Calculated properties

| formula | space group | case | method | remark | result |
|---|---|---|---|---|---|
| Al$_{2}$Cu | P$\bar{3}$m1, No. 164 | neutral Al$_{Cu}$, in the aluminum-rich limit, using a cell of 27 atoms | LAK | doubtful: it includes the strain energy of another functional's geometry | E$_{f}$ 0.37 eV |
| Ga$_{3}$As$_{2}$P(100) | I$\bar{4}$m2, No. 119 | 6.0 Å slab | GGA-PBE | - | calculated band-gap energy 0.34 eV |
| FeB-type titanium monoboride(001) | - | 9.1 Å slab | r²SCAN | - | electron work function 3.72 eV |
| Mg$_{2}$CdO$_{3}$ | P$\bar{3}$m1, No. 164 | - | GGA-PBE | - | a-axis lattice constant 3.117 angstrom; lattice parameter c 7.795 angstrom |
| CuPt-ordered In$_{0.5}$Ga$_{0.5}$As(11$\bar{2}$0) | R3m, No. 160 | 8.3 Å slab | GGA-PBEsol | - | surface energy 0.55 J m-2 |
| ordered Sb$_{2}$Se$_{2.5}$S$_{0.5}$ | - | isolated sheet | MACE-MPA-0+D3(BJ) (machine-learned potential) | - | mixing energy relative to isostructural Sb$_{2}$S$_{3}$ and Sb$_{2}$Se$_{3}$ sheets -0.591 meV atom⁻¹ |
| WNbTe2Se2 | - | sheet | r²SCAN | - | electron work function 5.08 eV |
| LiCuS | P42/mmc | (101) surface, 12.7 Å film | HSE06+D4 | - | electron affinity (EA) 1.96 eV |
| GaAlInP3 | P3m1 | (11-20) surface, 9.9 Å film | HSE | - | E$_{vac}$ − E$_{VBM}$ 5.85 eV |
| Li$_{3}$Ag$_{5}$ | P3m1, No. 156 | Zn$_{Ag}$ (site 4 of 5), dopant: Zn, 20% | WC | - | electronic DOS in a window of about ±0.4 eV centered on the Fermi energy 0.329 states/eV per atom |
| ordered Hf$_{0.5}$Zr$_{0.5}$O$_{2}$ | Pc, No. 7 | - | RPBE | doubtful: it includes the strain energy of another functional's geometry | E$_{mix}$ (ref. HfO$_{2}$ and ZrO$_{2}$, both P21/c) -0.772 meV atom⁻¹ |
| FeNiB2 | Amm2 | Co substituting for Ni, 1 in 6 | GGA-PBEsol | - | electronic DOS in a window of about ±0.4 eV centered on the Fermi energy 0.461 states/eV per atom; spin polarisation of the electronic states near the Fermi level -6.60 %; net spin magnetization integrated over the cell 4.206 μ_B; largest on-site spin moment 0.788 μ_B |